α-quartz SiO2 (space group P3221, trigonal), (S_O + V_O) complex, charge -1, spin 1/2, about C1 symmetry, nucleus: O with 2 Si at 1.60 to 1.62 Å, 3.17 Å from the atom with the most spin by HSE06 hybrid DFT (remark: a lower, rearranged state exists) → isotropic part of the ¹⁷O hyperfine tensor -20.1 MHz, electron–nuclear dipolar coupling constant T for ¹⁷O (A∥ = A_iso + 2T) -1.53 MHz, eQV_zz/h at the ¹⁷O nucleus -5.58 MHz, quadrupole asymmetry parameter 0.13, ∫(ρ↑ − ρ↓) dV over the atom's Voronoi cell 0.032 electrons, atomic s spin population ρs (PAW sphere) 0.002 electrons
thermal ALD cycle Ir(CH2CHCH2)3/purge/O3/purge/H2/purge for Ir growth on Ir(111), doses: 10 Pa for 2 s then 100 Pa for 10 s then 100 Pa for 10 s, with 5 s purges by a mean-field microkinetic model on r²SCAN+rVV10//rev-vdW-DF2 (worse than guessing on published processes) (remark: this model missed its lab check; the precursor already loosens a ligand as it lands; the model has no sink for the precursor's carbon, so any that stays limits growth; self-limited growth; not yet steady) → net growth per cycle of iridium at a deposition temperature of 100 °C 0.27 atoms/nm²
V_O defect in the interface region of a-ZrO2 on a-Al2O3, distance from interface 1 into the amorphous Al2O3: 0.1 Å by HISS (remark: one site in one model; shallow levels aren't counted; the defect moves or rebonds away from this site; a lower structure may be missing) → lowest-formation-energy charge state with the Fermi level at the valence band edge of amorphous ZrO2 2 e, equilibrium defect charge in the n-type limit, EF = EC of amorphous ZrO2 -2 e
NbAl3 (space group I4/mmm, tetragonal), Y diffusion by exchange with a vacancy, substitutional on the Al site, paired with V_Al by optB86b-vdW on r²SCAN geometries (remark: not checked against measurements) → solute–vacancy binding energy (positive = attractive) 0.31 eV
non-crystalline Al2O3 bearing 7.2 fluorine atoms per nm², etch step *AlF2 + *O + HF(g) + H2O(g) → *AlF2-F + *O-H + H2O(g), where F is shared with Al (HF splitting its H-F bond over AlF2 and O, with H2O as the proton's relay), Al site with initial bonds d(Al–F) = 1.65 and 1.72 Å, d(Al–O) = 1.79 and 1.82 Å, A_cell = 1.11 nm² by r²SCAN+rVV10 (remark: not checked against measurements; a better way to the gas may need less; a higher saddle may lie on the way; one patch of a glass that a learned potential made; one site of one small amorphous model; other bonds change too; the barrier may be largely the molecule's release from another site; the molecule first splits at other atoms; the saddle covers only a later part of the step; the surface is metastable, as it has a lower form) → effective barrier (largest energy rise from an earlier to a later state along the pathway, including desorption) 1.62 eV
a Si vacancy near the interface of SiO2 on Si(111), 1.9 Å into the Si from interface 1, at a site bonded to 4 Si by HSE06 hybrid DFT (remark: one site in one model) → net spin polarization N↑ − N↓ in charge state -1 1 Bohr magnetons, nearest Si–Si spacing across the vacancy for q = -1 2.58 Å, largest atomic Hirshfeld spin population, on Si, charge state -1 0.42 Bohr magnetons
low-density a-InGaZnO4 (ρ = 4.75 g/cm³), O atom (neighbours Ga at 1.87 Å (which has 4 O), In at 2.09 Å (6 O), In at 2.12 Å (5 O)), sample 5, generated by quenching, no defect introduced, smeared by 1 eV, energy axis anchored to the peak position measured for ZnO by r²SCAN with a full core hole (remark: not checked against measurements; a learned potential made the glass) → O K-edge XANES peak height (absolute cross section, peak 1 of 3) 0.81 Mb, X-ray absorption cross-section σ at the 2nd of 3 O K-edge peaks 0.83 Mb, σ_peak (O K-edge XAS, peak 3 of 3) 0.94 Mb
the reaction SiIN(CH3)2* → N(CH3)2* + SiI* on Si/Ti-terminated C54-TiSi2(131) (axes a < b < c) by rev-vdW-DF2 (remark: not checked against measurements; a bond is so stretched that an adsorbate may be little more than its pieces) → ΔE_rxn (species adsorbed separately) 0.21 eV